DFT results

Compound	Space group	Theory	Calculated widest gap near the Fermi level [eV]	Calculated gap between filled and empty levels [eV]
GaB₃N₃P	P3m1, No. 156	DFT (PBEsol)	0.423	0.423